## MoOCl$_{4}$ adsorbed on the amorphous SiO$_{2}$ surface carrying 4.1 OH per square nanometre, coverage 0.69 per nm², intact
RPBE-D3//r²SCAN+rVV10 results
remark: the same calculation in r2SCAN+rVV10 missed its lab check; one small patch, and a learned potential made the glass; the surface is metastable, as it has a lower form
adsorption energy (negative if bound): -0.77 eV

## TaF$_{5}$ adsorbed on the (0001) face of β-Si$_{3}$N$_{4}$ carrying 6.0 × 10¹⁴ cm⁻² NH$_{2}$ and 6.0 × 10¹⁴ cm⁻² NH, coverage 0.67 per nm², intact
r²SCAN+rVV10 results
remark: not checked against measurements; counts from the monomer, though the vapour can be largely dimers
adsorption energy (negative if bound): -1.90 eV

## N-precovered Ru(0001) (5.9 N per nm²) with adsorbed HF, 1.02 nm² cell
rev-vdW-DF2 results
remark: this method missed its lab check on clean surfaces
adsorption energy E$_{ads}$ (negative = bound): -0.37 eV
change in adsorption energy relative to the clean surface (positive = weaker binding): -0.16 eV

## Pt(MeCp)Me3 adsorbed on Si(111), with one H on each top Si atom, coverage 0.87 per nm², intact
RPBE-D3//r²SCAN+rVV10 results
remark: not checked against measurements
adsorption energy (negative if bound): -0.47 eV

## AlEt3 adsorbed on bare Co(0001), coverage 1.19 per nm², intact
vdW-DF2 results
remark: the same calculation in r2SCAN+rVV10 missed its lab check; partly dissociated, with a bond stretched by over 18%; counts from the monomer, though the vapour can be largely dimers; at best metastable, as a reacted form is lower in r2SCAN+rVV10
adsorption energy (negative if bound): -0.62 eV

## Mo(110) with adsorbed Al(CH$_{3}$)F$_{2}$
rev-vdW-DF2 results
remark: this method missed its lab check; some starts fell apart, so it may be short-lived
adsorption energy E$_{ads}$ (negative = bound): -1.80 eV
formation energy referenced to solid Al and gas-phase CH$_{4}$, HF and H$_{2}$: -3.86 eV

## atomic S adsorbed on hydroxylated α-Al2O3(0001), with 15.3 bridging OH per nm², coverage 0.73 per nm²
rev-vdW-DF2//r²SCAN+rVV10 results
remark: not checked against measurements
adsorption energy (negative if bound): -1.72 eV

## BH$_{2}$N(C(CH$_{3}$)(NCH(CH$_{3}$)$_{2}$))(CH(CH$_{3}$)$_{2}$) on Cu(111)
RPBE//rev-vdW-DF2 results
remark: the same calculation in rev-vdW-DF2 missed its lab check
adsorption energy E$_{ads}$ (negative = bound): 0.97 eV
formation energy w.r.t. BH$_{3}$(g) + NH$_{3}$(g) + CH$_{4}$(g) + H$_{2}$(g): 7.97 eV

## SiHCl$_{3}$ adspecies on the Si termination of Mo$_{3}$Si(110)
optB88-vdW//rev-vdW-DF2 results
remark: the same calculation in rev-vdW-DF2 missed its lab check
adsorption energy E$_{ads}$ (negative = bound): -0.56 eV
formation energy relative to HCl(g), SiH$_{4}$(g) and H$_{2}$(g): -3.06 eV

## SiH$_{4}$ adsorbed on the Si-terminated CoSi$_{2}$(111) surface precovered with 16.1 Si atoms/nm², 1.12 nm² cell
RPBE//rev-vdW-DF2 results
remark: the same calculation in rev-vdW-DF2 missed its lab check on clean surfaces
adsorption energy E$_{ads}$ (negative = bound): 0.11 eV
change in adsorption energy relative to the clean surface (positive = weaker binding): 0.01 eV

## CH$_{3}$Br adsorbed on the Si-terminated TiSi(210) surface (b < c < a)
rev-vdW-DF2 results
remark: this method missed its lab check
adsorption energy E$_{ads}$ (negative = bound): -0.80 eV
formation energy relative to CH$_{4}$(g), HBr(g) and H$_{2}$(g): -0.04 eV

## BCl3 adsorbed on chlorinated monoclinic HfO2(-111), with 2.3 terminal Cl and 6.9 bridging Cl per nm², coverage 0.76 per nm², intact
HSE06-D3//r²SCAN+rVV10 results
remark: not checked against measurements
adsorption energy (negative if bound): -0.45 eV

## Ta(NMe2)5 adsorbed on bare AlN(10-10), coverage 0.59 per nm², intact
rev-vdW-DF2//r²SCAN+rVV10 results
remark: not checked against measurements; partly dissociated, with a bond stretched by over 18%; at best metastable, as a reacted form is lower in r2SCAN+rVV10
adsorption energy (negative if bound): -2.76 eV

## ethyl alcohol adsorbed on an uncovered tungsten (110) surface, coverage 0.88 per nm², intact
vdW-DF2 results
remark: the same calculation in r2SCAN+rVV10 missed its lab check
adsorption energy (negative if bound): -0.74 eV

## Si-terminated C49-TiSi$_{2}$(021) slab (cell edges a < c < b) with adsorbed SiBr$_{2}$
rev-vdW-DF2 results
remark: this method missed its lab check; some starts fell apart, so it may be short-lived
adsorption energy E$_{ads}$ (negative = bound): -2.17 eV
formation energy relative to HBr(g), SiH$_{4}$(g) and H$_{2}$(g): -2.39 eV

## HF on clean anatase TiO$_{2}$(101), coverage 0.86 per nm², intact
rev-vdW-DF2//r²SCAN+rVV10 results
remark: not checked against measurements
adsorption energy (negative if bound): -0.57 eV

## CH4 adsorbed on amorphous InGaZnO4 with 6.9 OH per nm², coverage 0.86 per nm², intact
r²SCAN+rVV10 results
remark: not checked against measurements; one small patch, and a learned potential made the glass; the surface is metastable, as it has a lower form
adsorption energy (negative if bound): -0.27 eV

## Al(N(CH3)2)2I adsorbed on Al-terminated Al3Ta(110)
r²SCAN+rVV10//rev-vdW-DF2 results
remark: the same calculation in rev-vdW-DF2 missed its lab check
adsorption energy E$_{ads}$ (negative = bound): -3.41 eV
ΔE$_{form}$, energy zero set by solid Al and CH$_{4}$, NH$_{3}$, HI and H$_{2}$ gases: -0.66 eV

## CH$_{3}$ on CH-precovered Ir(111) (7.8 CH/nm²), 1.03 nm² cell
rev-vdW-DF2 results
remark: this method missed its lab check on clean surfaces
adsorption energy E$_{ads}$ (negative = bound): -2.01 eV
change in adsorption energy relative to the clean surface (positive = weaker binding): 0.21 eV

## Rh(CH$_{2}$CHCH$_{2}$)$_{3}$ on NH-precovered Rh(111) (3.8 NH/nm²), 1.57 nm² cell
RPBE//rev-vdW-DF2 results
remark: the same calculation in rev-vdW-DF2 missed its lab check on clean surfaces
adsorption energy E$_{ads}$ (negative = bound): 0.59 eV

## atomic F adsorbed on TiN(111), with a full layer of O in the places of the next N, coverage 1.08 per nm²
vdW-DF2 results
remark: not checked against measurements; an idealized termination; a bond of the surface opens
adsorption energy (negative if bound): -5.71 eV
adsorption energy E$_{ads}$, with ½ E(F$_{2}$) as the adsorbate reference: -4.79 eV

## NO on clean InP(110), coverage 0.68 per nm², intact
RPBE-D3//r²SCAN+rVV10 results
remark: the same calculation in r2SCAN+rVV10 missed its lab check; a bond of the surface opens
adsorption energy (negative if bound): -0.05 eV

## benzene adsorbed on Si0.5Ge0.5(100)-(2×1), with one H on each dimer atom, coverage 0.82 per nm², intact
r²SCAN+rVV10 results
remark: not checked against measurements; one random arrangement of the alloy
adsorption energy (negative if bound): -0.28 eV